{"formula": "hydrogen interstitial close to the amorphous HfO2/amorphous InGa3Zn2O8 interface", "case": "3.8 Å inside a-HfO2 from interface 2, coordinated by 1 O (q = +1) or 3 Hf (q = -1)", "xc": "HISS", "remark": "one site in one model; one charge is only metastable; the same calculation in HSE06 missed its lab check", "thermodynamic charge-state transition energy (+1/0) measured from the valence band top of amorphous InGa3Zn2O8 [eV]": 6.23}
{"formula": "defect complex of an oxygen vacancy and an added hydrogen atom near the a-Al2O3/a-InGa3Zn2O8 heterointerface", "case": "5.2 Å into the a-Al2O3 from interface 1", "xc": "r²SCAN", "remark": "one site in one model; the passivant doesn't stay bonded at the defect; the same calculation in HSE06 missed its lab check", "thermodynamic charge-state transition energy (+3/+1) measured from the valence band top of amorphous InGa3Zn2O8 [eV]": 1.62}